the α-Al(100)/cubic calcium sulfide (100) interface was studied in r²SCAN+rVV10 (remark: this method failed a lab check: work of separation), where its W<sub>sep</sub> equals 0.580 J m⁻².
P6222 NbSi2(10-11) on Pnma Ni2Si(001) was studied in r²SCAN+rVV10, where its W<sub>sep</sub> equals 3.62 J m⁻², its closest atomic contact across the interface equals 2.20 angstrom and its work function of NbSi<sub>2</sub> minus that of Ni<sub>2</sub>Si equals -0.0355 eV.
P63/mmc Hf2S(10-12) on Pbam Ru5Si3(010) was studied in r²SCAN+rVV10, where its W<sub>sep</sub> equals 4.54 J m⁻², its closest atomic contact across the interface equals 2.51 angstrom and its work function of Hf<sub>2</sub>S minus that of Ru<sub>5</sub>Si<sub>3</sub> equals -0.604 eV.
the rhombohedral bismuth telluride (0001)/monoclinic Ba<sub>2</sub>Bi<sub>2</sub>O<sub>5</sub>(10-1) interface was studied in r²SCAN+rVV10, where its W<sub>sep</sub> equals 0.291 J m⁻², its closest atomic contact across the interface equals 3.07 angstrom and its dipole potential step across the interface equals 0.418 eV.
Within r²SCAN+rVV10, the cubic SrN<sub>2</sub>O<sub>6</sub>(100)/cubic aluminum arsenide (100) interface is found to have a W<sub>sep</sub> of 0.970 J m⁻², a closest atomic contact across the interface of 1.88 angstrom and a dipole potential step across the interface of -1.58 eV.
the face-centered cubic silver(100)/monoclinic Bi<sub>2</sub>Se<sub>3</sub>O<sub>10</sub>(110) interface, coincidence cell 2 was studied in r²SCAN+rVV10 (remark: this method failed a lab check: work of separation), where its W<sub>sep</sub> equals 0.499 J m⁻².
the hexagonal iron monostannide (10-10)/fcc gold(111) interface, coincidence cell 2 was studied in r²SCAN+rVV10, where its W<sub>sep</sub> equals 2.09 J m⁻², its closest atomic contact across the interface equals 2.74 angstrom and its work function of FeSn minus that of Au equals -0.804 eV.
indium(101) on a Sn-ended titanium tin carbide (0001) substrate was studied in r²SCAN+rVV10, where its W<sub>sep</sub> equals 1.43 J m⁻², its work of adhesion W<sub>ad</sub> (at most 2γ_metal) equals 1.03 J m⁻², its θ<sub>c</sub> equals 0 degrees and its separation between the metal and substrate slabs equals 2.80 angstrom.
Within r²SCAN+rVV10, lithium(110) on a niobium carbide (110) substrate is found to have a W<sub>sep</sub> of 2.71 J m⁻², a work of adhesion W<sub>ad</sub> (at most 2γ_metal) of 1.10 J m⁻², a θ<sub>c</sub> of 0 degrees and a separation between the metal and substrate slabs of 1.70 angstrom.
Within r²SCAN+rVV10, the fcc rhodium(100)/triclinic HZO(001) [baddeleyite (001)] interface (remark: this method failed a lab check: work of separation) is found to have a W<sub>sep</sub> of 1.92 J m⁻².
Within r²SCAN+rVV10, Pnma Ba3GeO(010) on Pm-3m SrTiO3(100) is found to have a W<sub>sep</sub> of 1.63 J m⁻², a closest atomic contact across the interface of 1.80 angstrom and a dipole potential step across the interface of -2.00 eV.
the rhombohedral zinc hexafluorostannate (01-12)/hexagonal silver cobalt oxide (0001) interface was studied in r²SCAN+rVV10, where its W<sub>sep</sub> equals 0.673 J m⁻², its closest atomic contact across the interface equals 2.46 angstrom and its dipole potential step across the interface equals 2.06 eV.
Within r²SCAN+rVV10, Pnma TcP3(100) on Fd-3m MgRh2O4(111) is found to have a W<sub>sep</sub> of 1.62 J m⁻², a closest atomic contact across the interface of 2.18 angstrom and a dipole potential step across the interface of 1.14 eV.
the hexagonal Ti<sub>2</sub>AlC(0001)/cubic cadmium sulfide (111)A interface was studied in r²SCAN+rVV10 (remark: this method failed a lab check: work of separation), where its W<sub>sep</sub> equals 3.55 J m⁻².
Within r²SCAN+rVV10, the body-centered tetragonal indium(110)/hexagonal NbAu<sub>2</sub>(10-11) interface is found to have a W<sub>sep</sub> of 2.20 J m⁻², a closest atomic contact across the interface of 2.71 angstrom and a work function of In minus that of NbAu<sub>2</sub> of -0.663 eV.
Within r²SCAN+rVV10, the hexagonal tungsten disulfide (0001)/rhombohedral antimony telluride (0001) interface is found to have a W<sub>sep</sub> of 0.266 J m⁻², a closest atomic contact across the interface of 3.54 angstrom and a dipole potential step across the interface of 0.0584 eV.
Within r²SCAN+rVV10, the perovskite potassium tantalate (100)/double perovskite tricalcium tungstate (001) interface is found to have a W<sub>sep</sub> of 1.23 J m⁻², a closest atomic contact across the interface of 2.08 angstrom and a dipole potential step across the interface of 0.224 eV.
the CaCu5-type ThIr<sub>5</sub>(10-10)/monoclinic hafnium oxide (10-1) interface was studied in r²SCAN+rVV10 (remark: this method failed a lab check: work of separation), where its W<sub>sep</sub> equals 2.19 J m⁻².
the hexagonal dihafnium sulfide (0001)/trigonal calcium iodide (0001) interface was studied in r²SCAN+rVV10 (remark: this method failed a lab check: work of separation), where its W<sub>sep</sub> equals 0.306 J m⁻².
the cubic PdCu<sub>3</sub>(100)/cubic lead sulfide (100) interface was studied in r²SCAN+rVV10 (remark: this method failed a lab check: work of separation), where its W<sub>sep</sub> equals 1.49 J m⁻².
Within r²SCAN+rVV10, the cubic gallium arsenide (110)/cubic ceria(110) interface is found to have a W<sub>sep</sub> of 1.31 J m⁻², a closest atomic contact across the interface of 1.89 angstrom and a dipole potential step across the interface of 1.62 eV.
Within r²SCAN+rVV10, the hexagonal lanthanum fluoride selenide (10-10)/PbFCl-type barium hydride chloride (101) interface is found to have a W<sub>sep</sub> of 0.714 J m⁻², a closest atomic contact across the interface of 2.38 angstrom and a dipole potential step across the interface of -0.375 eV.
Within r²SCAN+rVV10, the tetragonal TaMoN(001)/bcc vanadium(100) interface, coincidence cell 3 is found to have a W<sub>sep</sub> of 2.60 J m⁻², a closest atomic contact across the interface of 2.08 angstrom and a work function of TaMoN minus that of V of -1.21 eV.
the rhombohedral copper gallium oxide (01-12)/cubic gallium arsenide (110) interface was studied in r²SCAN+rVV10, where its W<sub>sep</sub> equals 0.469 J m⁻², its closest atomic contact across the interface equals 2.10 angstrom and its dipole potential step across the interface equals -0.165 eV.